Within PET-MAD-S 1.6 (machine-learned potential), a (11-20)-oriented surface of WMo2N3 (P-6m2) (thickness t = 7.1 Å) is found to have a surface energy of 2.16 J/m². Within r²SCAN, a (10-10)-oriented surface of wurtzite aluminium nitride (thickness t = 16.2 Å) is found to have a surface energy of 2.42 J/m².